Simulation summary

* B-niobium(V) oxide (C2/c), Rh(Nb) defect: DD-RSH-CAM closest rhodium–oxygen distance, charge state -1 1.90 Å, Rh off-site displacement, q = -1 0.23 Å, closest rhodium–oxygen distance, charge state -2 1.96 Å, Rh off-site displacement, q = -2 0.24 Å
* alpha-quartz germania (P3_121), Rh(Ge) defect: DD-RSH-CAM closest rhodium–oxygen distance, charge state -3 1.94 Å, Rh off-site displacement, q = -3 0.63 Å